Compound & Space group & Case & Method & Remark & Result \\
\hline
WS2 & - & isolated sheet, in-plane ε_xx = ε_yy = +3% & GFN1-xTB (tight binding) & without LO-TO splitting & highest zone-center phonon frequency 429 cm-1 \\
InGa5N6 & R3, no. 146 & ε_biax = -0.8% in the (11-20) plane & GLLB-SC & - & hole mass (harmonic mean over directions) 0.408 m_e \\
Ga3Al3Sb3Bi2As & Cm, no. 8 & external pressure of 3 GPa & hybrid DFT (HSE06) & - & calculated band gap 1.05 eV \\
half-Heusler ZrPdSn & - & +1.5% (111) biaxial strain, out-of-plane dimension fixed & GW (G0W0 from PBE) & - & calculated smallest direct gap 1.500 eV \\
InGaPAs & C2, no. 5 & C2 atomic arrangement & DFT-LDA & - & energy relative to the I212121 order 1.403 meV/atom \\
GeSc4Te7 & P-3m1, no. 164 & - & rev-vdW-DF2 & - & mean electron effective mass 0.62 m_e \\
Ba2BiNbO6 & Pmm2, no. 25 & - & rVV10 & - & lowest optical phonon at the zone centre (negative if imaginary) -136.0 cm⁻¹ \\
CdCrNiO4 & Cmcm, no. 63 & - & DFT (r2SCAN) & - & largest spin moment on one atom 1.880 μB \\